Relaxed structures from a DFT study of Cl on C's site at the Si core of the basal 90° Shockley partial in SiC (P63mc)

They can include metastable forms and reference structures, such as a clean host or a free molecule. Learned potentials proposed many of the starting structures, and made any amorphous part.

The defect in the dipole's cell (C447ClSi448, charge -1), relaxed in r2SCAN:
896
Lattice="19.5527 -20.1928 -1.5565 17.7566 20.1928 1.5522 0 0 12.3107" pbc="T T T"
C 8.886 -5.503 -0.064
C 26.441 -2.861 -0.093
C 17.587 -17.96 -0.017
Si 19.375 -17.341 -0.012
C 19.461 -15.448 -0.013
Si 15.951 -14.78 -0.013
Si 21.247 -14.826 -0.015
C 15.978 -12.891 -0.013
C 21.285 -12.925 -0.017
Si 14.212 -12.264 -0.013
Si 19.515 -12.288 -0.015
Si 24.853 -12.317 -0.025
C 14.206 -10.392 -0.013
C 19.519 -10.398 -0.015
C 24.861 -10.41 -0.021
Si 12.429 -9.785 -0.014
Si 17.742 -9.762 -0.013
Si 23.076 -9.771 -0.017
Si 28.431 -9.767 -0.025
C 12.409 -7.911 -0.019
C 17.715 -7.871 -0.012
C 23.056 -7.87 -0.016
C 28.437 -7.845 -0.023
Si 8.88 -7.352 -0.035
Si 14.168 -7.279 -0.013
Si 19.484 -7.244 -0.012
Si 24.836 -7.232 -0.017
Si 30.224 -7.201 -0.027
C 14.125 -5.402 -0.009
C 19.426 -5.355 -0.01
C 24.787 -5.346 -0.017
C 30.246 -5.285 -0.034
Si 10.641 -4.886 -0.02
Si 5.405 -4.814 -0.023
Si 15.87 -4.747 -0.007
Si 21.192 -4.715 -0.012
Si 26.572 -4.708 -0.038
Si 32.066 -4.678 -0.022
C 10.65 -3.055 -0.009
C 5.489 -2.927 -0.02
C 15.77 -2.856 0.002
C 21.073 -2.82 -0.01
C 32.152 -2.775 -0.029
Si 13.987 -2.253 0.004
Si 3.788 -2.24 0.009
Si 19.262 -2.202 -0.002
Si 24.623 -2.16 -0.022
Si 30.351 -2.082 -0.044
C 13.784 -0.365 0.029
C 19.057 -0.316 0.009
C 24.317 -0.275 -0.009
C 36.012 -0.301 -0.004
C 4.057 -0.348 0.069
Si 5.933 0.241 0.12
Si 11.992 0.229 0.071
Si 27.474 0.29 0.368
Si 9.406 0.204 1.201
Si 27.462 -2.153 1.317
C 8.07 -3.028 1.361
Si 29.824 0.523 1.389
C 8.97 2.094 1.411
C 20.237 -17.98 1.53
C 22.124 -15.469 1.526
C 16.817 -15.421 1.525
Si 23.923 -14.855 1.518
Si 18.592 -14.805 1.524
C 13.333 -12.864 1.528
C 18.628 -12.909 1.524
C 23.954 -12.946 1.517
Si 16.863 -12.272 1.525
Si 22.179 -12.302 1.522
C 11.549 -10.403 1.527
C 16.861 -10.391 1.525
C 22.186 -10.406 1.523
C 27.538 -10.417 1.514
Si 9.772 -9.805 1.524
Si 15.085 -9.77 1.526
Si 20.405 -9.766 1.525
Si 25.756 -9.765 1.518
C 9.762 -7.94 1.511
C 15.059 -7.888 1.525
C 20.381 -7.868 1.527
C 25.751 -7.851 1.521
Si 11.527 -7.322 1.525
Si 16.821 -7.254 1.528
Si 22.157 -7.237 1.525
Si 27.539 -7.196 1.518
C 6.254 -5.457 1.514
C 11.505 -5.461 1.529
C 16.766 -5.37 1.531
C 22.102 -5.345 1.527
C 27.529 -5.286 1.512
Si 8.026 -4.877 1.456
Si 13.238 -4.785 1.529
Si 18.522 -4.728 1.531
Si 23.879 -4.7 1.525
Si 29.35 -4.629 1.507
C 2.886 -2.872 1.539
C 13.164 -2.894 1.542
C 18.407 -2.835 1.537
C 23.759 -2.801 1.522
C 29.394 -2.723 1.48
Si 6.371 -2.359 1.524
Si 11.394 -2.31 1.526
Si 16.608 -2.217 1.543
Si 21.938 -2.188 1.531
Si 33.098 -2.161 1.518
C 1.347 -0.317 1.549
C 21.714 -0.302 1.542
C 33.354 -0.269 1.507
Si 19.911 0.323 1.546
Si 35.156 0.341 1.527
Si 25.254 0.473 1.451
C 3.357 2.192 1.548
C 19.736 2.217 1.547
C 30.102 2.379 1.542
Si 5.185 2.794 1.541
Si 10.755 2.757 1.514
Si 16.158 2.821 1.548
Si 21.486 2.855 1.547
Si 31.872 2.927 1.536
C 5.252 4.693 1.532
C 10.691 4.658 1.528
C 16.07 4.712 1.544
C 31.938 4.81 1.541
Si 7.059 5.304 1.505
Si 12.472 5.316 1.538
Si 17.842 5.354 1.546
Si 28.434 5.461 1.55
C 7.078 7.223 1.521
C 12.445 7.226 1.538
C 17.799 7.25 1.544
C 28.429 7.329 1.545
Si 10.655 7.853 1.533
Si 16.014 7.871 1.542
Si 21.345 7.883 1.547
Si 26.655 7.916 1.549
C 10.657 9.769 1.535
C 16.005 9.766 1.541
C 21.329 9.763 1.543
C 26.644 9.779 1.539
Si 14.227 10.406 1.539
Si 19.558 10.394 1.542
Si 24.867 10.382 1.541
C 14.247 12.312 1.541
C 19.57 12.286 1.542
C 24.864 12.251 1.535
Si 16.035 12.933 1.542
Si 21.345 12.897 1.54
C 16.09 14.826 1.545
C 21.386 14.779 1.541
Si 17.885 15.451 1.546
Si 16.25 17.997 1.549
C 11.155 -0.42 1.592
C 16.392 -0.331 1.562
Si 3.153 0.301 1.565
Si 14.572 0.285 1.584
C 14.385 2.178 1.551
C 24.964 2.333 1.566
Si 26.719 2.913 1.6
C 21.404 4.743 1.551
C 26.689 4.808 1.587
Si 23.158 5.393 1.555
C 23.121 7.277 1.551
C 18.001 17.347 1.553
C 6.746 -0.524 1.756
C 8.277 -0.528 2.47
Cl 28.02 -0.553 2.805
Si 8.806 -2.358 2.904
Si 8.88 -7.339 3.045
C 8.875 -5.479 3.019
Si 10.614 -4.83 3.049
Si 26.588 -4.637 3.047
C 26.499 -2.747 3.012
Si 24.672 -2.146 3.039
Si 30.345 -2.07 3.04
C 24.448 -0.251 3.038
C 30.717 -0.167 2.988
Si 32.515 0.389 3.032
Si 7.944 2.717 2.969
C 7.957 4.638 3.023
C 17.582 -17.958 3.062
Si 19.372 -17.34 3.066
C 19.459 -15.447 3.065
Si 15.968 -14.763 3.067
Si 21.245 -14.825 3.063
C 15.986 -12.882 3.066
C 21.284 -12.924 3.062
Si 14.214 -12.267 3.069
Si 19.514 -12.287 3.064
Si 24.855 -12.317 3.053
C 14.208 -10.395 3.067
C 19.518 -10.397 3.065
C 24.863 -10.409 3.058
Si 12.432 -9.789 3.065
Si 17.741 -9.763 3.066
Si 23.079 -9.766 3.061
Si 28.43 -9.762 3.055
C 12.415 -7.921 3.059
C 17.714 -7.872 3.067
C 23.064 -7.861 3.063
C 28.435 -7.838 3.059
Si 14.17 -7.28 3.063
Si 19.484 -7.243 3.067
Si 24.846 -7.216 3.06
Si 30.222 -7.195 3.06
C 14.129 -5.403 3.064
C 19.426 -5.355 3.07
C 24.806 -5.321 3.061
C 30.241 -5.276 3.062
Si 5.406 -4.819 3.063
Si 15.87 -4.744 3.07
Si 21.193 -4.714 3.068
Si 32.061 -4.674 3.059
C 5.494 -2.942 3.071
C 10.572 -2.935 3.056
C 15.766 -2.852 3.079
C 21.075 -2.822 3.071
C 32.144 -2.771 3.061
Si 3.783 -2.249 3.078
Si 13.978 -2.246 3.086
Si 19.264 -2.202 3.075
C 3.974 -0.352 3.107
C 13.699 -0.365 3.141
C 19.052 -0.317 3.076
C 36.004 -0.299 3.071
Si 5.766 0.239 3.144
Si 0.504 0.321 3.09
Si 17.253 0.31 3.087
Si 22.589 0.347 3.058
C 6.072 2.128 3.065
C 11.665 2.12 3.085
C 17.075 2.204 3.084
C 22.371 2.238 3.087
C 32.721 2.281 3.07
Si 2.491 2.828 3.09
Si 13.456 2.783 3.09
Si 18.833 2.84 3.082
Si 24.095 2.91 3.096
Si 34.494 2.88 3.071
Si 29.318 3.033 3.103
C 13.38 4.681 3.08
C 18.745 4.728 3.083
C 24.043 4.789 3.101
C 29.316 4.879 3.093
Si 9.761 5.278 3.062
Si 15.16 5.335 3.083
Si 20.507 5.369 3.086
Si 25.792 5.44 3.1
Si 31.087 5.457 3.083
C 9.759 7.205 3.07
C 15.123 7.239 3.081
C 20.465 7.26 3.085
C 25.774 7.31 3.09
Si 7.978 7.859 3.064
Si 13.333 7.862 3.079
Si 18.685 7.877 3.082
Si 23.997 7.9 3.087
Si 29.314 7.927 3.083
C 13.33 9.768 3.078
C 18.671 9.764 3.081
C 23.983 9.769 3.081
Si 11.55 10.422 3.074
Si 16.897 10.4 3.08
Si 22.211 10.388 3.081
C 11.562 12.346 3.074
C 16.916 12.299 3.08
C 22.215 12.269 3.079
Si 18.696 12.918 3.081
Si 23.988 12.867 3.073
Si 13.357 12.96 3.077
C 18.75 14.808 3.083
C 13.399 14.862 3.077
Si 20.535 15.427 3.082
Si 15.21 15.474 3.081
C 15.317 17.373 3.083
Si 18.908 17.979 3.092
Si 11.822 0.22 3.187
C 27.568 2.405 3.236
Si 27.922 0.881 4.231
Si 8.34 0.213 4.292
C 8.056 -3.007 4.495
C 8.799 2.08 4.5
C 20.236 -17.978 4.604
C 22.124 -15.467 4.601
C 16.816 -15.426 4.606
Si 23.922 -14.853 4.593
Si 18.592 -14.806 4.606
C 13.326 -12.877 4.608
C 18.627 -12.91 4.604
C 23.954 -12.944 4.593
Si 16.862 -12.274 4.607
Si 22.179 -12.299 4.599
C 11.55 -10.402 4.605
C 16.86 -10.391 4.607
C 22.188 -10.401 4.601
C 27.537 -10.416 4.591
Si 9.772 -9.805 4.6
Si 15.084 -9.768 4.605
Si 20.407 -9.763 4.603
Si 25.758 -9.759 4.596
C 9.763 -7.942 4.584
C 15.059 -7.885 4.604
C 20.386 -7.863 4.605
C 25.755 -7.841 4.599
Si 11.525 -7.319 4.589
Si 16.821 -7.253 4.606
Si 22.164 -7.229 4.603
Si 27.539 -7.18 4.597
C 6.254 -5.463 4.596
C 11.504 -5.455 4.582
C 16.766 -5.369 4.609
C 22.114 -5.333 4.606
C 27.524 -5.254 4.601
Si 8.018 -4.868 4.555
Si 13.244 -4.795 4.603
Si 18.521 -4.726 4.609
Si 23.894 -4.678 4.601
Si 29.327 -4.597 4.596
C 2.889 -2.866 4.618
C 13.179 -2.915 4.613
C 18.406 -2.834 4.614
C 23.793 -2.775 4.602
C 29.336 -2.638 4.604
Si 11.413 -2.363 4.626
Si 6.374 -2.3 4.607
Si 16.61 -2.216 4.617
Si 21.947 -2.178 4.606
Si 33.108 -2.163 4.592
Si 27.361 -2.037 4.609
C 1.362 -0.318 4.637
C 16.406 -0.33 4.625
C 21.7 -0.296 4.588
C 33.345 -0.268 4.588
Si 14.598 0.287 4.641
Si 19.9 0.324 4.605
Si 35.152 0.342 4.605
Si 30.089 0.598 4.591
C 3.372 2.186 4.632
C 14.401 2.181 4.623
C 19.726 2.218 4.62
C 30.204 2.456 4.642
Si 10.686 2.684 4.597
Si 5.205 2.779 4.625
Si 16.166 2.824 4.622
Si 21.472 2.86 4.62
Si 31.939 2.977 4.621
C 10.658 4.618 4.608
C 5.259 4.683 4.612
C 16.075 4.714 4.62
C 21.399 4.748 4.624
C 31.965 4.842 4.622
Si 7.066 5.291 4.584
Si 12.455 5.296 4.615
Si 17.845 5.355 4.622
Si 23.148 5.411 4.628
Si 28.435 5.467 4.638
C 7.081 7.216 4.599
C 12.437 7.215 4.615
C 17.801 7.251 4.621
C 23.118 7.289 4.625
C 28.429 7.331 4.627
Si 10.653 7.855 4.609
Si 16.015 7.871 4.619
Si 21.342 7.887 4.623
Si 26.651 7.917 4.628
C 10.656 9.771 4.611
C 16.006 9.766 4.618
C 21.326 9.766 4.62
C 26.642 9.778 4.617
Si 14.227 10.408 4.615
Si 19.556 10.395 4.62
Si 24.867 10.385 4.618
C 14.247 12.315 4.614
C 19.568 12.286 4.619
C 24.864 12.256 4.612
Si 16.035 12.934 4.617
Si 21.343 12.897 4.618
C 16.089 14.829 4.618
C 21.385 14.778 4.619
Si 17.885 15.453 4.621
C 17.999 17.351 4.628
Si 16.245 17.999 4.623
C 6.594 -0.404 4.686
Si 3.18 0.296 4.664
Si 25.103 0.398 4.664
C 24.952 2.304 4.655
Si 26.635 3.048 4.705
C 26.66 4.88 4.669
C 11.025 -0.533 4.836
C 26.801 -0.225 5.085
C 9.482 -0.555 5.512
Si 8.972 -2.386 5.97
C 17.595 -17.961 6.143
Si 19.38 -17.341 6.146
C 19.463 -15.448 6.144
Si 15.946 -14.789 6.144
Si 21.249 -14.825 6.142
C 15.973 -12.898 6.143
C 21.286 -12.924 6.139
Si 14.209 -12.267 6.145
Si 19.515 -12.287 6.142
Si 24.853 -12.314 6.13
C 14.205 -10.394 6.143
C 19.519 -10.396 6.142
C 24.863 -10.406 6.135
Si 12.429 -9.784 6.143
Si 17.742 -9.762 6.143
Si 23.082 -9.76 6.138
Si 28.431 -9.764 6.129
C 12.409 -7.911 6.137
C 17.716 -7.87 6.144
C 23.069 -7.852 6.141
C 28.439 -7.84 6.131
Si 8.88 -7.352 6.121
Si 14.168 -7.278 6.143
Si 19.486 -7.241 6.144
Si 24.853 -7.205 6.138
Si 30.229 -7.206 6.126
C 8.886 -5.503 6.092
C 14.125 -5.402 6.146
C 19.428 -5.352 6.147
C 24.82 -5.298 6.143
C 30.256 -5.295 6.12
Si 10.641 -4.885 6.136
Si 5.405 -4.813 6.133
Si 15.87 -4.746 6.148
Si 21.195 -4.709 6.144
Si 32.075 -4.688 6.133
C 10.65 -3.055 6.146
C 5.489 -2.927 6.135
C 21.075 -2.814 6.145
C 32.169 -2.786 6.131
Si 30.382 -2.113 6.116
C 36.009 -0.3 6.141
C 30.728 -0.221 6.127
Si 32.54 0.374 6.142
C 11.692 2.121 6.141
Si 7.955 2.721 6.088
C 7.961 4.642 6.122
Si 9.762 5.282 6.141
C 9.76 7.208 6.147
Si 7.978 7.86 6.14
Si 11.552 10.418 6.149
C 11.568 12.335 6.148
Si 26.612 -4.625 6.161
C 15.77 -2.855 6.157
C 26.557 -2.705 6.208
Si 13.987 -2.252 6.159
Si 3.788 -2.24 6.163
Si 19.262 -2.199 6.151
Si 24.641 -2.121 6.168
C 13.786 -0.365 6.183
C 4.056 -0.348 6.223
C 19.054 -0.313 6.156
C 24.212 -0.254 6.156
Si 11.992 0.229 6.226
Si 0.499 0.323 6.161
Si 17.244 0.311 6.168
Si 22.476 0.347 6.152
C 6.102 2.137 6.181
C 17.071 2.204 6.164
C 22.339 2.246 6.164
C 27.518 2.344 6.23
C 32.725 2.267 6.161
Si 2.489 2.832 6.164
Si 13.469 2.795 6.153
Si 18.831 2.838 6.163
Si 24.054 2.943 6.173
Si 34.499 2.875 6.16
Si 29.288 2.972 6.193
C 13.385 4.688 6.155
C 18.745 4.727 6.162
C 24.026 4.812 6.169
C 29.297 4.84 6.176
Si 15.164 5.338 6.157
Si 20.506 5.369 6.165
Si 31.073 5.439 6.162
Si 25.776 5.463 6.199
C 15.125 7.24 6.157
C 20.465 7.26 6.163
C 25.767 7.325 6.175
Si 13.335 7.861 6.153
Si 18.685 7.877 6.161
Si 23.991 7.906 6.167
Si 29.312 7.93 6.163
C 13.332 9.766 6.152
C 18.671 9.765 6.159
C 23.98 9.773 6.159
Si 16.897 10.4 6.157
Si 22.208 10.39 6.159
C 16.915 12.299 6.156
C 22.214 12.27 6.157
Si 18.696 12.919 6.158
Si 23.988 12.865 6.152
Si 13.361 12.956 6.151
C 18.749 14.81 6.159
C 13.406 14.857 6.15
Si 20.535 15.429 6.16
Si 15.213 15.473 6.156
C 15.323 17.372 6.159
Si 18.909 17.98 6.17
Si 5.933 0.241 6.275
Si 27.099 0.529 6.733
Si 9.406 0.204 7.356
C 8.07 -3.028 7.517
Si 8.026 -4.877 7.612
Si 25.017 0.541 7.648
C 8.971 2.094 7.566
C 20.241 -17.98 7.687
C 22.125 -15.469 7.682
C 16.814 -15.427 7.681
Si 23.923 -14.855 7.673
Si 18.59 -14.807 7.68
C 13.328 -12.874 7.683
C 18.626 -12.911 7.679
C 23.955 -12.945 7.671
Si 16.859 -12.277 7.68
Si 22.18 -12.299 7.677
C 11.549 -10.403 7.682
C 16.859 -10.394 7.68
C 22.188 -10.4 7.677
C 27.538 -10.418 7.668
Si 9.772 -9.804 7.682
Si 15.084 -9.771 7.681
Si 20.407 -9.763 7.68
Si 25.758 -9.761 7.673
C 9.762 -7.939 7.667
C 15.06 -7.888 7.68
C 20.385 -7.865 7.682
C 25.758 -7.842 7.676
Si 11.527 -7.322 7.681
Si 16.821 -7.253 7.683
Si 22.162 -7.23 7.68
Si 27.547 -7.196 7.674
C 6.253 -5.456 7.67
C 11.505 -5.461 7.684
C 16.766 -5.369 7.686
C 22.109 -5.336 7.683
C 27.553 -5.281 7.678
Si 13.238 -4.784 7.684
Si 18.521 -4.725 7.686
Si 23.885 -4.682 7.68
Si 29.381 -4.661 7.671
C 2.887 -2.872 7.693
C 13.165 -2.894 7.697
C 18.405 -2.832 7.69
C 23.759 -2.789 7.684
C 29.458 -2.764 7.672
Si 6.37 -2.359 7.68
Si 11.394 -2.31 7.681
Si 16.607 -2.215 7.698
Si 21.928 -2.178 7.69
Si 33.119 -2.172 7.677
Si 27.656 -2.112 7.728
C 11.156 -0.42 7.747
C 1.347 -0.317 7.701
C 16.394 -0.329 7.717
C 21.673 -0.295 7.704
C 33.391 -0.278 7.667
Si 3.153 0.301 7.719
Si 14.573 0.286 7.74
Si 19.888 0.325 7.705
Si 35.178 0.338 7.683
Si 29.952 0.396 7.69
C 3.358 2.192 7.703
C 14.386 2.178 7.706
C 19.723 2.219 7.705
C 30.097 2.296 7.717
C 24.894 2.406 7.725
Si 5.185 2.794 7.696
Si 10.756 2.757 7.669
Si 16.159 2.821 7.703
Si 21.469 2.862 7.709
Si 31.873 2.901 7.701
C 5.252 4.693 7.687
C 10.691 4.659 7.683
C 16.072 4.712 7.699
C 21.397 4.748 7.709
C 31.928 4.789 7.699
C 26.666 4.852 7.735
Si 7.059 5.305 7.66
Si 12.472 5.316 7.693
Si 17.843 5.353 7.701
Si 23.146 5.406 7.718
Si 28.427 5.469 7.711
C 7.078 7.224 7.676
C 12.445 7.226 7.693
C 17.8 7.25 7.7
C 23.117 7.285 7.708
C 28.425 7.333 7.701
Si 10.656 7.854 7.688
Si 16.014 7.87 7.697
Si 21.341 7.886 7.703
Si 26.65 7.924 7.71
C 10.658 9.77 7.689
C 16.006 9.766 7.696
C 21.327 9.765 7.699
C 26.643 9.783 7.696
Si 14.227 10.405 7.692
Si 19.556 10.396 7.698
Si 24.865 10.384 7.697
C 14.247 12.312 7.691
C 19.569 12.287 7.697
C 24.863 12.252 7.69
Si 16.035 12.933 7.695
Si 21.344 12.898 7.696
C 16.089 14.827 7.695
C 21.386 14.78 7.696
Si 17.885 15.451 7.699
C 18 17.347 7.705
Si 16.249 17.997 7.699
Si 26.654 2.995 7.778
C 6.745 -0.524 7.911
C 28.2 -0.259 7.932
C 8.277 -0.528 8.625
Si 8.806 -2.358 9.06
Si 7.944 2.717 9.124
C 17.585 -17.96 9.219
Si 19.373 -17.341 9.222
C 19.459 -15.448 9.22
Si 15.956 -14.775 9.221
Si 21.245 -14.825 9.218
C 15.981 -12.89 9.22
C 21.283 -12.924 9.215
Si 14.212 -12.269 9.222
Si 19.513 -12.288 9.218
Si 24.855 -12.318 9.207
C 14.207 -10.396 9.22
C 19.518 -10.397 9.218
C 24.864 -10.409 9.211
Si 12.432 -9.79 9.22
Si 17.741 -9.764 9.22
Si 23.082 -9.763 9.216
Si 28.432 -9.769 9.208
C 12.415 -7.922 9.215
C 17.714 -7.873 9.221
C 23.069 -7.855 9.218
C 28.442 -7.85 9.209
Si 8.88 -7.339 9.201
Si 14.17 -7.28 9.218
Si 19.483 -7.243 9.221
Si 24.853 -7.21 9.216
Si 30.23 -7.209 9.219
C 8.875 -5.478 9.175
C 14.128 -5.403 9.219
C 19.424 -5.355 9.223
C 24.82 -5.304 9.214
C 30.259 -5.294 9.224
Si 5.406 -4.819 9.219
Si 10.614 -4.83 9.204
Si 15.87 -4.744 9.225
Si 21.189 -4.713 9.222
Si 32.081 -4.694 9.22
Si 26.612 -4.637 9.202
C 5.494 -2.941 9.226
C 10.572 -2.935 9.211
C 15.766 -2.851 9.234
C 21.064 -2.82 9.225
C 32.181 -2.798 9.226
C 26.554 -2.71 9.176
Si 3.782 -2.249 9.233
Si 13.978 -2.246 9.241
Si 19.257 -2.201 9.231
Si 24.662 -2.13 9.194
Si 30.404 -2.109 9.217
C 19.047 -0.315 9.242
C 36.018 -0.301 9.23
C 24.358 -0.248 9.206
C 30.835 -0.242 9.177
Si 0.512 0.32 9.247
Si 17.25 0.311 9.248
Si 22.537 0.35 9.232
Si 32.577 0.364 9.211
C 6.072 2.128 9.22
C 11.665 2.12 9.24
C 17.074 2.204 9.242
C 32.724 2.262 9.232
Si 2.493 2.828 9.246
Si 13.457 2.783 9.245
Si 18.831 2.841 9.243
Si 34.495 2.874 9.231
C 7.957 4.639 9.178
C 13.38 4.681 9.235
C 18.745 4.729 9.242
C 29.304 4.859 9.239
Si 9.761 5.278 9.217
Si 15.161 5.335 9.238
Si 20.506 5.37 9.247
Si 31.074 5.443 9.238
C 9.76 7.205 9.225
C 15.124 7.238 9.236
C 20.465 7.261 9.243
C 25.769 7.314 9.25
Si 7.978 7.859 9.218
Si 13.335 7.861 9.234
Si 18.685 7.877 9.239
Si 23.994 7.902 9.247
Si 29.311 7.926 9.239
C 13.332 9.767 9.233
C 18.671 9.765 9.237
C 23.982 9.77 9.238
Si 11.552 10.418 9.229
Si 16.897 10.4 9.235
Si 22.209 10.389 9.237
C 11.567 12.34 9.229
C 16.915 12.299 9.234
C 22.214 12.27 9.234
Si 18.695 12.918 9.236
Si 23.987 12.868 9.229
Si 13.362 12.953 9.231
C 18.749 14.808 9.237
C 13.408 14.852 9.231
Si 20.534 15.427 9.237
Si 15.217 15.469 9.236
C 15.331 17.366 9.239
Si 18.908 17.979 9.245
C 3.973 -0.352 9.262
C 13.7 -0.364 9.296
Si 5.766 0.239 9.299
Si 11.822 0.22 9.342
C 22.353 2.243 9.25
C 27.539 2.368 9.302
Si 24.069 2.934 9.28
Si 29.284 3.002 9.251
C 24.03 4.806 9.268
Si 25.784 5.445 9.275
Si 27.895 0.548 9.62
Si 8.339 0.213 10.447
Si 29.992 0.552 10.64
Si 23.922 -14.853 10.748
C 23.954 -12.945 10.747
C 27.538 -10.419 10.746
Si 25.757 -9.765 10.75
C 9.763 -7.942 10.739
Si 11.526 -7.32 10.744
Si 27.544 -7.203 10.744
C 11.504 -5.455 10.737
C 27.533 -5.291 10.738
Si 8.017 -4.868 10.711
Si 29.327 -4.609 10.747
C 8.056 -3.007 10.65
C 23.77 -2.787 10.736
C 29.32 -2.634 10.737
C 8.798 2.08 10.656
Si 7.066 5.291 10.739
C 20.237 -17.979 10.76
C 22.123 -15.467 10.755
C 16.813 -15.426 10.759
Si 18.59 -14.807 10.759
C 13.328 -12.874 10.761
C 18.627 -12.911 10.758
Si 16.861 -12.275 10.759
Si 22.179 -12.301 10.752
C 11.55 -10.405 10.759
C 16.86 -10.392 10.759
C 22.186 -10.404 10.753
Si 9.772 -9.806 10.755
Si 15.084 -9.769 10.759
Si 20.406 -9.765 10.757
C 15.059 -7.886 10.758
C 20.383 -7.866 10.758
C 25.753 -7.849 10.753
Si 16.82 -7.254 10.76
Si 22.16 -7.234 10.757
C 6.254 -5.463 10.751
C 16.765 -5.37 10.763
C 22.107 -5.339 10.757
Si 13.244 -4.795 10.758
Si 18.52 -4.727 10.764
Si 23.885 -4.689 10.753
C 2.89 -2.867 10.775
C 13.179 -2.916 10.769
C 18.404 -2.835 10.77
Si 11.413 -2.363 10.781
Si 6.374 -2.3 10.762
Si 16.608 -2.217 10.774
Si 21.936 -2.183 10.756
Si 33.124 -2.168 10.759
Si 27.342 -2.091 10.768
C 6.594 -0.404 10.841
C 1.364 -0.318 10.796
C 16.405 -0.331 10.784
C 21.702 -0.3 10.769
C 33.384 -0.276 10.758
Si 3.181 0.296 10.821
Si 14.597 0.287 10.798
Si 19.902 0.323 10.777
Si 35.17 0.339 10.768
Si 25.15 0.378 10.774
C 3.373 2.186 10.788
C 14.401 2.18 10.78
C 19.728 2.217 10.783
C 24.97 2.279 10.791
C 30.156 2.409 10.773
Si 10.686 2.684 10.752
Si 5.206 2.779 10.78
Si 16.166 2.824 10.78
Si 21.476 2.857 10.79
Si 31.902 2.947 10.772
C 10.658 4.618 10.763
C 5.26 4.683 10.767
C 16.075 4.714 10.777
C 21.4 4.746 10.788
C 26.669 4.831 10.804
C 31.95 4.821 10.773
Si 12.455 5.295 10.77
Si 17.844 5.355 10.78
Si 23.15 5.409 10.799
Si 28.426 5.458 10.786
C 7.081 7.216 10.754
C 12.438 7.214 10.77
C 17.801 7.251 10.778
C 23.118 7.287 10.788
C 28.427 7.327 10.777
Si 10.654 7.852 10.765
Si 16.015 7.871 10.775
Si 21.342 7.887 10.782
Si 26.652 7.913 10.786
C 10.659 9.767 10.767
C 16.006 9.766 10.773
C 21.327 9.765 10.777
C 26.642 9.776 10.774
Si 14.228 10.406 10.771
Si 19.556 10.395 10.776
Si 24.867 10.384 10.775
C 14.248 12.312 10.771
C 19.568 12.286 10.775
C 24.864 12.255 10.767
Si 16.036 12.932 10.774
Si 21.343 12.896 10.774
C 16.092 14.826 10.775
C 21.385 14.778 10.775
Si 17.887 15.451 10.778
C 18.005 17.348 10.784
Si 16.254 17.996 10.782
C 26.881 -0.264 10.891
Si 26.69 2.954 10.851
C 11.024 -0.533 10.991
C 9.482 -0.555 11.667
Si 8.972 -2.386 12.125
C 30.707 -0.2 12.217
Si 7.955 2.721 12.243
Si 0.5 0.322 12.322
Si 17.246 0.309 12.327
Si 22.547 0.338 12.313
Si 32.514 0.377 12.275
C 6.103 2.137 12.337
C 11.691 2.121 12.296
C 17.073 2.203 12.322
C 22.372 2.235 12.322
C 32.712 2.269 12.308
Si 2.489 2.831 12.32
Si 13.468 2.794 12.309
Si 18.833 2.837 12.322
Si 24.104 2.905 12.331
Si 34.489 2.874 12.311
Si 29.258 2.985 12.312
C 7.961 4.641 12.277
C 13.385 4.687 12.31
C 18.745 4.727 12.32
C 24.044 4.785 12.328
C 29.302 4.854 12.317
Si 9.762 5.281 12.297
Si 15.163 5.338 12.313
Si 20.507 5.368 12.323
Si 25.801 5.421 12.348
Si 31.071 5.442 12.313
C 9.761 7.207 12.303
C 15.125 7.24 12.313
C 20.464 7.259 12.32
C 25.776 7.299 12.33
Si 7.979 7.858 12.296
Si 13.335 7.86 12.308
Si 18.685 7.876 12.317
Si 24 7.896 12.324
Si 29.312 7.924 12.315
C 13.333 9.765 12.309
C 18.671 9.764 12.315
C 23.985 9.766 12.315
Si 11.553 10.415 12.307
Si 16.897 10.4 12.313
Si 22.212 10.387 12.315
C 11.57 12.331 12.309
C 16.915 12.298 12.313
C 22.215 12.268 12.312
Si 18.696 12.918 12.314
Si 23.988 12.865 12.308
Si 13.363 12.952 12.312
C 18.75 14.809 12.316
C 13.411 14.851 12.315
Si 20.535 15.429 12.316
Si 15.218 15.469 12.315
C 15.334 17.366 12.319
Si 18.911 17.979 12.328
C 27.542 2.325 12.361
